Simulation summary

When a film of Gd2BiO2(103) (I4/mmm) on CuAl2(101) (I4/mcm) is calculated with r2SCAN+rVV10, the work of separation is 1.42 J/m², the shortest distance across is 1.78 Å and the contact potential is -0.782 eV. When PtSeTe/BiClTe bilayer is calculated with HSE06 with r2SCAN's spin-orbit shift, the calculated lower sheet's gap is 1.54 eV and the calculated upper sheet's gap is 1.13 eV. We ran r2SCAN+rVV10 on a film of Pt2B(0001) (P63/mmc) on TiO2(110) (P42/mnm) and found that its shortest distance across is 2.10 Å and its interface dipole is 0.289 eV. When In0.625Al0.125Ga0.25As/In0.6875Al0.125Ga0.1875As0.1875P0.8125 on InP(001) is calculated with HSE06 + SOC, the electron barrier from the first layer into the second is 0.344 eV, the hole barrier from the first layer into the second is 0.320 eV, the calculated first layer's gap is 0.730 eV and the calculated second layer's gap is 1.39 eV. We ran r2SCAN+rVV10 with HSE06 band edges on a LuMg(100) (Pm-3m) contact on CrN(100) (Fm-3m) (remark: this method failed a lab check: a barrier's change between two metals on one substrate) and found that its electron barrier is 0.553 eV and its hole barrier is 1.07 eV. When In2Se3-tet on ZrNI is calculated with r2SCAN+rVV10 with HSE06 band edges, the electron barrier from the lower sheet into the upper is 0.241 eV. We ran r2SCAN+rVV10 on a film of SrPd2(110) (Fd-3m) on SiC(110) (F-43m) (remark: this method failed a lab check: work of separation) and found that its work of separation is 2.77 J/m². We ran r2SCAN+rVV10 on a film of Ti(0001) (P63/mmc) on HfO2(001) (P42/nmc) and found that its shortest distance across is 2.00 Å and its interface dipole is 0.795 eV.